DFT results

crystal; symmetry; case; theory; remark; result; measured
tetragonal MgRhCu2; #123; neutral N in an interstitial position, cell size N_atoms = 32; OFR2; -; density of states within about 0.4 eV of the Fermi level 0.416 states/eV per atom; -
hexagonal Au7Cu2; #189; neutral Au-site vacancy (11-fold site), cell size N_atoms = 27; r2SCAN meta-GGA; doubtful; density of states within about 0.4 eV of the Fermi level 0.307 states/eV per atom; -
orthorhombic Ba2AuZn3; #69; Ga-on-Au substitution, 1/4 substitution; r2SCAN meta-GGA; -; density of states within about 0.4 eV of the Fermi level 0.681 states/eV per atom; -
Pd2CuIn; P3m1; (11-20) surface, 8.7 Å film; HISS; doubtful: it includes the strain energy of another functional's geometry; surface energy 0.5 J/m²; -
triclinic Y6SbP2Se3; #2; Cl-on-P substitution, 1/6 substitution; HISS; -; density of states within about 0.4 eV of the Fermi level 0.287 states/eV per atom; -
triclinic As2Te3; #2; P-on-As substitution, 1/14 substitution; rVV10; -; "theoretical widest gap near the Fermi level 0.273 eV; theoretical gap between filled and empty levels 0.273 eV"; undoped As2Te3 (amorphous): optical gap 0.83 eV (300 K, liquid quenched)
YHf4Ru5; P4/mmm; -; PET-OMAD-S (machine-learned potential); -; lowest optical phonon at the zone centre (negative if imaginary) 43.52 cm⁻¹; -
MgCdZn2S4; P3m1; Al substituting for Cd, 1 in 4; PET-OMAD-S (machine-learned potential); -; substitution energy -0.6 eV; -